Computed values

| Compound | Symmetry | System | Functional | Remark | Result |
|---|---|---|---|---|---|
| monoclinic lead hafnium zirconium sulfide (Pb4HfZr3S12) | Pm | - | PBEsol | - | cell volume per atom 23 Å³ per atom |
| hexagonal intermetallic PrPtPdAl | P6_3mc | - | PET-OMat-S (machine-learned potential) | - | cell volume per atom 21 Å³ per atom |
| rhombohedral yttrium ruthenium boride (YRu12B6) | R-3m | - | PBEsol | - | cell volume per atom 12 Å³ per atom |
| orthorhombic Cr4Cu2CN | Pmm2 | uniaxially strained by -1.5% along [001] | PBEsol | - | magnetic moment per atom 0.0 μ_B/atom |
| cubic intermetallic FeIr3 | Pm-3m | - | PBEsol+DMFT | - | largest persistent d-electron local moment in the paramagnet 0.820 Bohr magnetons; largest instantaneous d-electron local moment 2.045 Bohr magnetons; quasiparticle mass enhancement factor m*/mb 1.407 |
| Lu2Mn2O3Se2 | I4/mmm | - | HSE06 | not the ground state; doubtful | calculated bandgap 1.0 eV |
| tetragonal silver cadmium tin telluride (Ag2CdSnTe4) | I-42m | uniaxially strained by -1% along [001] | HSE06 | - | absorption edge at α = 10 μm⁻¹ 1.473 eV; R(589 nm) 27.60 %; refractive index n (λ = 589 nm) 2.835; extinction coefficient κ (λ = 589 nm) 0.979; refractive index n (λ = 193 nm) 1.645; extinction coefficient κ (λ = 193 nm) 2.030 |
| tetragonal HfOSe | P4/nmm | (110) plane strained biaxially by -0.75% | r2SCAN | - | calculated bandgap 1.3 eV |